Compound  Space group  Functional  Result
RbAgFe2Cl8  C2/m  r2SCAN+U+rVV10  m$_e$* (DOS) 16 mₑ; effective conduction band density of states (300 K) 1.6e+21 per cm³; separation between the lowest conduction band and the next one of the same spin 0.01 eV; hole effective mass m$_h$* 13 mₑ; m$_h$* (DOS) 8.5 mₑ; VB effective density of states at 300 K 6.2e+20 per cm³
Pr₂US₅  No. 62  DFT-r2SCAN  m$_e$* (DOS) 0.47 mₑ; effective conduction band density of states (300 K) 8e+18 per cm³; separation between the lowest conduction band and the next one of the same spin 0.14 eV; E$_{CBM}$(opposite spin) − E$_{CBM}$ 0.31 eV; hole effective mass m$_h$* 3.2 mₑ; m$_h$* (DOS) 2.5 mₑ
Li$_2$Ba$_2$CeO$_5$  No. 12  DFT-r2SCAN  m$_e$* (DOS) 13 mₑ; effective conduction band density of states (300 K) 1.2e+21 per cm³; splitting between the lowest and second-lowest conduction bands 0.17 eV; hole effective mass m$_h$* 2.5 mₑ; m$_h$* (DOS) 5.2 mₑ; VB effective density of states at 300 K 3e+20 per cm³
Cs$_2$ThAt$_6$  No. 225  r2SCAN+rVV10  m$_e$* (DOS) 5.8 mₑ; effective conduction band density of states (300 K) 3.5e+20 per cm³; splitting between the lowest and second-lowest conduction bands 0.00 eV; hole effective mass m$_h$* 0.96 mₑ; m$_h$* (DOS) 4.0 mₑ; VB effective density of states at 300 K 2e+20 per cm³
KThP$_3$O$_{10}$  No. 19  DFT-r2SCAN  m$_e$* (DOS) 35 mₑ; effective conduction band density of states (300 K) 5.2e+21 per cm³; splitting between the lowest and second-lowest conduction bands 0.00 eV; hole effective mass m$_h$* 9.5 mₑ; m$_h$* (DOS) 14 mₑ; VB effective density of states at 300 K 1.3e+21 per cm³
Cd7ZnTe8  F-43m  r2SCAN+rVV10  m$_e$* (DOS) 0.098 mₑ; effective conduction band density of states (300 K) 7.7e+17 per cm³; splitting between the lowest and second-lowest conduction bands 0.84 eV; hole effective mass m$_h$* 0.59 mₑ; m$_h$* (DOS) 1.8 mₑ; VB effective density of states at 300 K 5.9e+19 per cm³
Sr5Bi2Te2S6  P-3m1  r2SCAN+rVV10  m$_e$* (DOS) 0.39 mₑ; effective conduction band density of states (300 K) 6e+18 per cm³; splitting between the lowest and second-lowest conduction bands 0.21 eV; hole effective mass m$_h$* 1.7 mₑ; m$_h$* (DOS) 1.4 mₑ; VB effective density of states at 300 K 4.1e+19 per cm³
KNaSnF$_6$  No. 149  DFT-r2SCAN  m$_e$* (DOS) 0.74 mₑ; effective conduction band density of states (300 K) 1.6e+19 per cm³; splitting between the lowest and second-lowest conduction bands 4.11 eV; m$_h$* (DOS) 36 mₑ; VB effective density of states at 300 K 5.5e+21 per cm³; energy offset between the first and second valence bands 0.00 eV
C$_8$H$_7$BrO  No. 9  r2SCAN+rVV10  m$_e$* (DOS) 16 mₑ; effective conduction band density of states (300 K) 1.6e+21 per cm³; splitting between the lowest and second-lowest conduction bands 0.00 eV; hole effective mass m$_h$* 31 mₑ; m$_h$* (DOS) 18 mₑ; VB effective density of states at 300 K 1.9e+21 per cm³
afwillite (Ca$_3$Si$_2$O$_6$(OH)$_2$·2H$_2$O)  -  DFT-r2SCAN  m$_e$* (DOS) 0.48 mₑ; effective conduction band density of states (300 K) 8.3e+18 per cm³; splitting between the lowest and second-lowest conduction bands 1.21 eV; hole effective mass m$_h$* 4.5 mₑ; m$_h$* (DOS) 6.3 mₑ; VB effective density of states at 300 K 3.9e+20 per cm³
KSO$_2$Cl  No. 4  DFT-r2SCAN  m$_e$* (DOS) 8.2 mₑ; effective conduction band density of states (300 K) 5.9e+20 per cm³; splitting between the lowest and second-lowest conduction bands 0.02 eV; hole effective mass m$_h$* 7.7 mₑ; m$_h$* (DOS) 10 mₑ; VB effective density of states at 300 K 8.4e+20 per cm³
KPd$_2$O$_3$  No. 166  DFT-r2SCAN  m$_e$* (DOS) 13 mₑ; effective conduction band density of states (300 K) 1.1e+21 per cm³; splitting between the lowest and second-lowest conduction bands 0.00 eV; hole effective mass m$_h$* 2.4 mₑ; m$_h$* (DOS) 7.2 mₑ; VB effective density of states at 300 K 4.9e+20 per cm³
Cu$_2$CdSiTe$_2$S$_2$  No. 5  DFT-r2SCAN  m$_e$* (DOS) 0.16 mₑ; effective conduction band density of states (300 K) 1.6e+18 per cm³; splitting between the lowest and second-lowest conduction bands 0.68 eV; hole effective mass m$_h$* 0.51 mₑ; m$_h$* (DOS) 0.75 mₑ; VB effective density of states at 300 K 1.6e+19 per cm³
Li$_2$PbThSe$_4$  No. 10  r2SCAN+rVV10  m$_e$* (DOS) 1.3 mₑ; effective conduction band density of states (300 K) 3.6e+19 per cm³; splitting between the lowest and second-lowest conduction bands 0.46 eV; hole effective mass m$_h$* 0.67 mₑ; m$_h$* (DOS) 1.9 mₑ; VB effective density of states at 300 K 6.6e+19 per cm³
orthorhombic LaGaO3  Pnma  DFT-r2SCAN  m$_e$* (DOS) 0.48 mₑ; effective conduction band density of states (300 K) 8.3e+18 per cm³; splitting between the lowest and second-lowest conduction bands 0.50 eV; hole effective mass m$_h$* 2.1 mₑ; m$_h$* (DOS) 5.4 mₑ; VB effective density of states at 300 K 3.1e+20 per cm³
Pb2YbSbO6  C2/m  DFT-r2SCAN  m$_e$* (DOS) 11 mₑ; effective conduction band density of states (300 K) 8.8e+20 per cm³; separation between the lowest conduction band and the next one of the same spin 1.94 eV; E$_{CBM}$(opposite spin) − E$_{CBM}$ 1.98 eV; hole effective mass m$_h$* 3.4 mₑ; m$_h$* (DOS) 7.4 mₑ
LuAc$_2$SbO$_7$  No. 74  DFT-r2SCAN  m$_e$* (DOS) 0.42 mₑ; effective conduction band density of states (300 K) 6.9e+18 per cm³; splitting between the lowest and second-lowest conduction bands 1.85 eV; hole effective mass m$_h$* 1.5 mₑ; m$_h$* (DOS) 2.2 mₑ; VB effective density of states at 300 K 8.3e+19 per cm³
GeO$_2$  No. 60  DFT-r2SCAN  m$_e$* (DOS) 0.26 mₑ; effective conduction band density of states (300 K) 3.4e+18 per cm³; splitting between the lowest and second-lowest conduction bands 1.32 eV; hole effective mass m$_h$* 2.6 mₑ; m$_h$* (DOS) 5.1 mₑ; VB effective density of states at 300 K 2.9e+20 per cm³
Cs$_2$NaSbF$_6$  No. 166  DFT-r2SCAN  m$_e$* (DOS) 6.7 mₑ; effective conduction band density of states (300 K) 4.4e+20 per cm³; splitting between the lowest and second-lowest conduction bands 0.00 eV; hole effective mass m$_h$* 13 mₑ; m$_h$* (DOS) 23 mₑ; VB effective density of states at 300 K 2.8e+21 per cm³
TlNpS$_2$F  No. 11  r2SCAN+rVV10  m$_e$* (DOS) 11 mₑ; effective conduction band density of states (300 K) 9.2e+20 per cm³; separation between the lowest conduction band and the next one of the same spin 0.00 eV; E$_{CBM}$(opposite spin) − E$_{CBM}$ 0.80 eV; hole effective mass m$_h$* 3.6 mₑ; m$_h$* (DOS) 5.7 mₑ
C$_{21}$H$_{44}$LiN$_3$Si$_2$  No. 1  r2SCAN+rVV10  m$_e$* (DOS) 1.2 mₑ; effective conduction band density of states (300 K) 3.3e+19 per cm³; splitting between the lowest and second-lowest conduction bands 0.74 eV; m$_h$* (DOS) 14 mₑ; VB effective density of states at 300 K 1.4e+21 per cm³; energy offset between the first and second valence bands 0.74 eV
Tl$_3$Ce$_2$PuS$_6$  No. 12  r2SCAN+rVV10  m$_e$* (DOS) 7.2 mₑ; effective conduction band density of states (300 K) 4.8e+20 per cm³; separation between the lowest conduction band and the next one of the same spin 0.03 eV; E$_{CBM}$(opposite spin) − E$_{CBM}$ 0.80 eV; m$_h$* (DOS) 14 mₑ; VB effective density of states at 300 K 1.3e+21 per cm³
GaICl  C2/m  r2SCAN+rVV10  m$_e$* (DOS) 2.0 mₑ; effective conduction band density of states (300 K) 7.1e+19 per cm³; splitting between the lowest and second-lowest conduction bands 1.00 eV; hole effective mass m$_h$* 1.0 mₑ; m$_h$* (DOS) 1.4 mₑ; VB effective density of states at 300 K 4.2e+19 per cm³
La$_3$Fe$_4$CmO$_{12}$  No. 6  r2SCAN+U  m$_e$* (DOS) 10 mₑ; effective conduction band density of states (300 K) 7.9e+20 per cm³; separation between the lowest conduction band and the next one of the same spin 0.00 eV; E$_{CBM}$(opposite spin) − E$_{CBM}$ 0.01 eV; hole effective mass m$_h$* 1.7 mₑ; m$_h$* (DOS) 1.6 mₑ